DFT results

At the HSE06 on r2SCAN geometries (VASP) level, substitutional Si on the C site at the (4,1) stacking fault on the (0001) plane in CSi (space group P6_3mc) (4H polytype, Zhdanov numbers counted towards the Si face, charge 0, relative to its cubic site in the bulk) (remark: not checked against measurements) shows a relative energy of the site in a cubic-stacked layer 0.3 Å from the fault centre towards the anion-terminated face of 0.018 eV and a relative energy of the site with local cubic stacking 2.2 Å from the fault midplane on the cation-face side of -0.004 eV.
At the LDA level, a (110) MgO/BeO superlattice in the rock-salt structure (3 and 1 cation planes in turn, stress-free, space group Pm, pseudocubic axes a ≤ b) (remark: the same calculation in PBEsol on the r2SCAN+rVV10 structure missed its lab check) shows an electronic dielectric constant along a of 3.11, an ε∞ along b of 3.11 and an electronic (ion-clamped) permittivity along c of 3.12.
According to r2SCAN+rVV10, ZrCl4/α-cristobalite SiO2(101) with 4.9 Si–CH3 nm⁻² (coverage 0.61 per nm², intact) has a distortion energy of the surface on adsorption of 0.01 eV, an energy cost of distorting the adsorbate from its free geometry to its adsorbed geometry of 0.03 eV, an E_int between the deformed adsorbate and surface of -0.36 eV, an adsorption energy contribution from nonlocal vdW correlation of -0.25 eV, a change in zero-point vibrational energy on adsorption of 0.01 eV and a top harmonic vibrational wavenumber of the adsorbate of 419 cm⁻¹.
At the r2SCAN level, an O atom (bonded to 1 In and 3 Zn; 3.02 Å from the defect) at an O vacancy holding one H (charge -1; as H on metal; the missing O was bonded to 1 Ga and 2 Zn; nearest metals Ga at 1.8 Å, Zn at 2.3 Å, Zn at 2.7 Å, In at 3.1 Å and Ga at 3.8 Å) in amorphous InGaZnO4 of low density (4.75 g/cm³) (remark: such values missed their lab check; a learned potential made the glass; metals trap two of the electrons, and in HSE06 such forms are almost never as stable as charge +1) shows a C_Q(¹⁷O) of -1.97 MHz and a ηQ of 0.33.
According to r2SCAN-D4/SMD//B3LYP-D4, Si–N bond cleavage in the silicon nitride cluster model SiF3-N(SiH3)2 by HF with HCl in aqueous solution (3 further explicit waters, etchant at 1 mol/L, its parts already together, associative path) (remark: this method missed its lab check) has a relative Gibbs energy of intermediate 3 (adduct, 25 °C, separated reactants = 0) of -10.1 kJ mol⁻¹, a Gibbs free energy of the fourth transition state (Si-N bond cleavage) relative to the separated reactants at 25 °C of -2.0 kJ mol⁻¹ and a Gibbs free energy of the product complex relative to the separated reactants at 25 °C of -43.9 kJ mol⁻¹.
According to B3LYP-D4/C-PCM, the third transition state in the aqueous cleavage of the Ge-O bond of Ge(OH)3-OGe(OH)3 (a cluster model of GeO2) by H2O2 (keeping its O-O bond) (3 further explicit waters, etchant at 1 mol/L, associative path; at this point: Ge-O breaks) has a d(Ge–O) for the bond to the leaving group of 2.439 Å and an imaginary frequency (absolute value) of 68 cm⁻¹.
According to r2SCAN+rVV10 on rescaled rev-vdW-DF2 geometries, one Ta-for-Si substitution 3.1 Å deep in PtSi(011) with Si termination (axes b < a < c) (remark: the same calculation in rev-vdW-DF2 missed its lab check on pure metals) has a Ta-for-Si substitution energy vs. solid tantalum and silicon of 1.58 eV and a ΔE_seg (this site minus the equivalent site at 5.1 Å depth) of -0.36 eV.
According to B2GP-PLYP-D3(BJ)//ωB97X-D3(BJ), the vapor-phase elimination of atomic Cl from RuCl2(CO) to give RuCl(CO) (remark: not checked against measurements; a ground state's spin is unsure) has a dissociation energy at 0 K of 3.34 eV.
At the PBE0-D3(BJ) on r2SCAN+rVV10 geometries level, the reaction Si-O + HF → Si-F + H-O of one molecule with one Si-O bond in glassy Si4O5N2 (at one 1.62 Å bond picked as typical, with the attacked Si bonded to 4 O, and the leaving O to 2 Si at an angle of 131° to the bond) (remark: barely checked against measurements; a learned potential made the glass; probably about 0.2 eV too low, to judge by coupled cluster on molecules) shows an energy of the transition state with respect to the separated reactants (free molecule and glass) of 1.14 eV and an Ea (from the molecule's lowest state next to the bond) of 1.56 eV.
At the r2SCAN + transition-state theory with r2SCAN vibrations level, a surface Si vacancy on Si-terminated Ta2Si(211) (CuAl2 structure) (ideal cut) (remark: this method missed its lab check on pure metals' adatoms; its lowest form is Ta vacancy plus Ta on Si's site; may include the magnetism of the slab's underside; another, rearranged cut of this plane is lower; this ideal face wouldn't be stable in equilibrium) shows a log10 of the surface-defect hopping diffusivity in cm²/s at 300 °C, parallel to [-111] of -23.2, a log10 of the surface mass-transport diffusivity δD (cm³/s) at 100 °C along [-111], stoichiometric crystal of -61.0, a log10 of the surface mass-transport diffusivity δD (cm³/s) at 300 °C along [-111], stoichiometric crystal of -42.8 and a log10 of the surface mass-transport diffusivity δD (cm³/s) at 400 °C along [-111], stoichiometric crystal of -37.8.
At the ωB97M-V without VV10//ωB97X-D3(BJ) level, gaseous SbF2Cl (name: chlorodifluoroantimony) shows an electric dipole moment of 3.34 D.
According to detailed balance with unit sticking on optB88-vdW//rev-vdW-DF2, adsorbed HCHO on N/Ti-terminated TiN(100) (remark: the same calculation in rev-vdW-DF2 missed its lab check on binding energies) has a log10 of the thermal desorption rate constant k_des in s⁻¹ at 200 °C of 2.9, a log10 of the thermal desorption rate constant k_des in s⁻¹ at 300 °C of 5.3 and a log10 of the thermal desorption rate constant k_des in s⁻¹ at 400 °C of 7.0.
According to LDA, orthorhombic antipolar Hf0.5Zr0.5O2 (space group No. 61, Pbca) containing cerium on 6.25% of its cation sites (clamped to the polar phase's (001) plane at 0% biaxial strain, in its own lowest orientation, one quasi-random Hf15Zr15Ce2O64 cell) (remark: not checked against measurements) has a minimum pseudocubic lattice parameter of 5.003 Å, an intermediate pseudocubic lattice constant of 5.025 Å and a largest of the three pseudocubic cell lengths of 5.215 Å.
According to r2SCAN+rVV10//rev-vdW-DF2, TaI3(ads) → TaI2(ads) + I(ads) on ε-TaN(10-11) (N termination) (remark: this method puts whole depositions too far uphill) has a ΔE_rxn (species adsorbed separately) of -0.17 eV.
At the rev-vdW-DF2 level, N(CH3)2 on Si-terminated TaSi2(10-12) shows a sum of net atomic Bader charges over the adsorbate of -0.72 e, a work-function difference between the surface with and without the adsorbate, one adsorbate per 1.53 nm² of -0.54 eV and a top harmonic vibrational frequency of the adsorbed species of 3021 cm⁻¹.
At the HSE06 ΔSCF level, a Si atom (bonded to 4 O at 1.58 to 1.67 Å; 1.5 Å from the defect's centre; 0.4 Å into the amorphous SiO2 from the interface) at an O vacancy (charge +2; 0.3 Å into the orthorhombic Hf0.5Zr0.5O2 from the interface) in a stack of amorphous SiO2 with an orthorhombic Hf0.5Zr0.5O2(100) overlayer (remark: atoms' shifts narrowly missed their lab check; one small model of the interface; the alloy is an ordered stand-in; includes a wider rearrangement of the stack; atoms move off their sites; the defect has rebonded away from its first site; the frozen core made Si's shifts 12% too large in test molecules) shows a Si 2p core-level shift relative to the same atom in the defect-free structure of 0.71 eV.
At the ωB97M(2)//PBE0-D3(BJ) level, the gas-phase reaction Sb(NHMe)3 → SbH(NHMe)2 + HN=CH2 (remark: not checked against measurements) shows a one-step enthalpy of the transition state relative to the reactants at 298 K of 207.6 kJ mol⁻¹.
At the scalar-relativistic r2SCAN level, a pair of neutral Na and Nb atoms in vacuum (lowest electronic state found, classical scattering by the repulsive part of the potential, Nb striking Na at rest, by laboratory energy) (remark: not checked against measurements) shows a −(1/N)(dE/dx)_n at E = 504 eV of 554 eV Å², a −(1/N)(dE/dx)_n at E = 1512 eV of 916 eV Å², a −(1/N)(dE/dx)_n at E = 5041 eV of 1520 eV Å² and a −(1/N)(dE/dx)_n at E = 15124 eV of 2120 eV Å².
According to RPBE, a single adatom of Cu on the Ta(110) substrate capped with one pseudomorphic W layer (remark: not checked against measurements; the added element's arrangement is assumed) has a ΔE_hop, easy direction of 0.290 eV.
At the HSE06 level, Mn-doped polar orthorhombic ZrO2 (Pca2₁) with Mn on 9.38% of cation sites and charge-compensating vacancies on 4.69% of O sites (stress-free, one quasi-random Zr29Mn3O61 cell) (remark: not checked against measurements; a more distorted form of the stress-free polar phase is lower) shows an ε∞ (mean) of 4.58.
According to HSE06, molybdenum replacing gallium (MoGa) in CuAu-ordered Ga0.5Al0.5As (space group P-4m2) (an ordered alloy) has a ZPL position for hole capture by a center of charge 0 of 0.99 eV, a relaxation energy E_rel (hole capture, initial charge 0) of 0.11 eV, a luminescence band maximum for radiative capture of a hole by the defect with charge 0 of 0.88 eV and an emission FWHM at 300 K for hole capture in charge state 0 of 0.18 eV.
According to DD-r2SCAN, interstitial Ta in diamond cubic Si (space group Fd-3m) (in its lowest form at each charge) has a lowest principal value of the force dipole tensor at defect charge q = 0 (positive when it dilates the crystal) of 3.5 eV, an intermediate eigenvalue of the elastic dipole tensor in charge state 0 (positive for lattice expansion) of 3.5 eV and a P1 in the 0 charge state (elastic dipole principal values ordered P1 ≥ P2 ≥ P3, positive for dilatation of the crystal) of 5.0 eV.
At the B2GP-PLYP-D3(BJ)//ωB97X-D3(BJ) level, dissociative electron ionisation of isolated Ga(CF3) (products: Ga⁺, CF3, 2 e⁻) (remark: not checked against measurements) shows a 0 K thermochemical threshold energy of 8.70 eV.
According to rev-vdW-DF2, the TiSi(210) slab (bulk axes b < c < a) with a layer of N adatoms on its Si-terminated surface (0.97 nm² cell) (remark: not checked against measurements; the surface itself rearranges; the thin slab's top layer has slid) has an average formation energy per adsorbate at a coverage of 14.4 nm⁻², relative to gas-phase N2 of -1.00 eV.